Simulation summary

DFT (r2SCAN) predicts that an O atom (bonded to 2 Ga and 1 Zn; to 3 Ga without the defect; 2.01 Å from the defect) at an O vacancy (charge +2; the missing O was bonded to 1 Ga and 3 Zn; nearest metals Ga at 2.1 Å, Zn at 2.7 Å, Zn at 2.8 Å, Zn at 2.9 Å and Ga at 3.2 Å) in amorphous GaZnO_x (Ga/Zn = 1/1) (remark: not checked against measurements; a learned potential made the glass; includes a lasting rearrangement of the glass; without the cell's charged background, about 0.2 eV higher per unit of positive charge; with the core hole its sign may differ) has an initial-state ΔBE(O 1s) vs. the O mean in the defect-free film of 0.55 eV and an initial-state chemical shift of the O 1s XPS binding energy from the same atom's defect-free value of 0.26 eV.